tetragonal Ti-W-Ru compound Ti4WRu3 (P4/mmm, #123) / PBEsol / V/N: 14 Å³ per atom
cubic Mn-Ni compound MnNi7 (Fm-3m, #225), -2.25% (001) biaxial strain / TM / density of states N(E) averaged over approximately E_F ± 0.2 eV: 1.036 states/eV per atom / spin polarization ratio near the Fermi energy: -61.68 % / highest spin magnetic moment among all atomic sites: 3.282 Bohr magnetons
trigonal Ga3InP2As2 (P3m1, #156) / PET-OMat-S (machine-learned potential) / average κ_L at 300 K: 12.68 W m⁻¹ K⁻¹ / lattice thermal conductivity κ_⊥ (normal to c) at 300 K: 14.39 W m⁻¹ K⁻¹ / lattice thermal conductivity parallel to c (300 K): 9.259 W m⁻¹ K⁻¹ / orientation-averaged phonon thermal conductivity at 300 K for isotopically pure material: 12.84 W m⁻¹ K⁻¹
tetragonal V-Au compound VAu4 (I4/mmm, #139), -3% (001) biaxial strain / r2SCAN / density of states N(E) averaged over approximately E_F ± 0.2 eV: 0.572 states/eV per atom / mean biaxial stress (tension positive): -4.449 GPa